Calculated properties

Formula & Symmetry & System & Method & Remark & Isotropic ¹¹B hyperfine coupling a [MHz] & Axial ¹¹B hyperfine coupling b (A∥ = a + 2b) [MHz] \\
\hline
h-BN & P6$_3$/mmc & $\mathrm{Si_{B}}$-$\mathrm{Be_{B}}$, at the measured lattice, charge -1, spin 1/2, about C1 symmetry, nucleus: B with 3 N at 1.40 to 1.47 Å, 2.54 Å from the atom with the most spin & DFT-HSE06 & this charge is never the stable one; in a test radical the isotropic part was over 25% off the all-electron value & -1.28 & 1.25 \\
wurtzite AlN & P6$_3$mc & $\mathrm{Mg_{Al}}$-$\mathrm{B_{Al}}$, charge +1, spin 1, about Cs symmetry, nucleus: B with 3 N at 1.48 to 1.53 Å, part of the defect, 2.76 Å from the atom with the most spin & r²SCAN on HSE06 geometries & in a test radical the isotropic part was over 25% off the all-electron value & -0.06 & 0.23 \\
rock salt MgO & - & $\mathrm{Ti_{Mg}}$-$\mathrm{B_{Mg}}$, charge +2, spin 1/2, about C1 symmetry, nucleus: B with 3 O at 1.40 Å and 3 Mg at 2.43 Å, part of the defect, 3.67 Å from the atom with the most spin & DFT-HSE06 & in a test radical the isotropic part was over 25% off the all-electron value & 0.03 & 0.50 \\
sinoite (Si$_2$N$_2$O) & - & $\mathrm{N_{O}}$-$\mathrm{B_{Si}}$, charge 0, spin 1, about C1 symmetry, nucleus: B with 4 N at 1.55 to 1.59 Å, part of the defect, 1.59 Å from the atom with the most spin & DFT-HSE06 & in a test radical the isotropic part was over 25% off the all-electron value & -15.3 & 2.39 \\